DFT results

[PBEsol] HfMoSi4C6 [Pmm2]: atomic volume = 11.5 Å3/atom
[HSE06] Ga₅PBi₃Sb [#44]: electronic DOS in a window of about ±0.2 eV centered on the Fermi energy = 0.023 states/eV per atom
[HSE06] SnSi3 [P2/m]: calculated smallest valence-to-conduction band gap at the same k-point = 0.628 eV
[PET-OMAD-S (machine-learned potential)] InZr₂As [#160] (remark: without LO-TO splitting): highest phonon wavenumber at q = 0 (without LO–TO splitting) = 280 1/cm
[r2SCAN] HfZrTa2Si2 [I4mm]: electronic DOS in a window of about ±0.2 eV centered on the Fermi energy = 0.436 states/eV per atom
[BLYP] Mo₂TaSiC₄ [#156] (remark: doubtful: it includes the strain energy of another functional's geometry): heat of formation = -0.02 eV/atom
[MACE-MPA-0 (machine-learned potential)] AuBa₂P [#225], +0.75% equibiaxial strain in (111): strain energy = 0.538 meV per atom, average in-plane stress (tensile positive) = 0.360 GPa
[HSE06] W₂VZr [#123]: calculated electronic band gap = 0.00 eV
[HSE06+BSE] InLuSi₂O₇ [#5]: n at 589 nm including e–h interaction = 1.880
[r2SCAN] trisodium phosphate [#121]: lowest zone-centre optic mode frequency (negative when imaginary) = 130.1 1/cm
[r2SCAN] Zr4BN3 [Pm-3m] (remark: without LO-TO splitting): highest phonon wavenumber at q = 0 (without LO–TO splitting) = 572 1/cm
[LDA] SnIrMnTi [#216]: vL (polycrystal) = 5.563 km/s, transverse elastic wave velocity in the polycrystal = 2.918 km/s, Debye temperature derived from elastic moduli = 400.8 K